First-principles data

r2SCAN gives B2 Co5 Ta2 Zn1 [P4/mbm] a Zn NQCC (absolute value) of 5.72 MHz, a max. NQR freq. (Zn) of 1.72 MHz, a principal component of the electric field gradient at the boron site of -0.10 ×10²¹ V/m², a η_Q(B) of 0.32, a B NQCC (absolute value) of 0.101 MHz and a max. NQR freq. (B) of 0.051 MHz.
HSE06 gives Br1 O2 S1 Tl1 [Pmmn] a computed smallest direct gap of 2.68 eV, a computed band gap with SOC of 2.62 eV and a computed smallest direct gap including spin–orbit coupling (SOC) of 2.65 eV.
r²SCAN+U gives Ag1 Cl8 Li2 Np1 [P-1] an absolute local spin moment on Ag including SOC of 0.38 μ_B, an absolute local spin moment on Np including SOC of 2.70 μ_B and a spin contribution to the total magnetic moment with SOC of 1.88 μB per formula unit.
r2SCAN predicts that Cr4 Rh1 Ta5 [P4/mmm] has a principal component of the electric field gradient at the rhodium site of -7.94 ×10²¹ V/m² and a η_Q(Rh) of 0.00.
r2SCAN gives Ga1 La4 Rh3 [Pmm2] an orbital-resolved DOS at E_F for La 5d (eV⁻¹ per La atom) of 0.59, an orbital-resolved DOS at E_F for La 4f (eV⁻¹ per La atom) of 0.063, an orbital-resolved DOS at E_F for Rh 4d (eV⁻¹ per Rh atom) of 0.21, an orbital-resolved DOS at E_F for Ga 4s (eV⁻¹ per Ga atom) of 0.023 and an orbital-resolved DOS at E_F for Ga 4p (eV⁻¹ per Ga atom) of 0.62.
r²SCAN+rVV10 gives Ag2 S2 Se1 Te1 [Cc] a number of electrons in occupied 4d states per Ag atom of 9.8, a barycentre of the filled part of the Ag 4d band referenced to the valence band edge E_v of -3.26 eV, a number of electrons in occupied 5s states per Te atom of 1.8, a barycentre of the filled part of the Te 5s band referenced to the valence band edge E_v of -12.21 eV, a number of electrons in occupied 5p states per Te atom of 3.2 and a number of electrons in occupied 4p states per Se atom of 4.6.
r²SCAN+U gives Cu1 F6 Li1 Ni1 [P42nm] an average QTAIM charge of Li of 0.92 e, an average QTAIM charge of Cu of 1.76 e, an average QTAIM charge of Ni of 1.54 e and an average QTAIM charge of F of -0.70 e.
r2SCAN predicts that Co1 Fe14 Ga1 [Cmmm] has an average Bader volume of Fe of 11.7 Å3, an average Bader volume of Co of 12.1 Å3 and an average Bader volume of Ga of 13.0 Å3.
r2SCAN gives Al2 Ca3 Zn9 [Immm] a reflectivity for light of wavelength 450 nm of 66 %, a reflectivity for light of wavelength 550 nm of 65 %, a reflectivity for light of wavelength 633 nm of 69 % and a reflectivity for light of wavelength 650 nm of 69 %.
r2SCAN gives Nb3 Ta8 [C2/m] a density of states at the Fermi level of 1.25 per eV per atom.
r2SCAN predicts that F8 Li1 Na1 Zn2 [C2/m] has an effective mass of electrons of 8.70 mₑ.
r2SCAN predicts that F3 I1 Sr2 [C2/m] has a m_h* (∥ b) of 0.51 mₑ and a hole effective mass along a of 1.6 mₑ.
r²SCAN+rVV10 gives HgIBr3 [C2/m] a minimum mercury–bromine bond distance d_min of 2.45 Å and a minimum iodine–bromine bond distance d_min of 2.72 Å.
r²SCAN+U+rVV10 gives LiV3OF11 [P21] a minimum vanadium–oxygen bond distance d_min of 1.69 Å, a minimum vanadium–fluorine bond distance d_min of 1.71 Å and a minimum lithium–fluorine bond distance d_min of 1.85 Å.
r²SCAN+rVV10 gives Ba2 I2 Po1 [P-3m1] an atomic volume of 48.0 Å³ per atom.
r2SCAN gives CuTiS2 [R3m] a density of states at the Fermi level of 0.27 per eV per atom.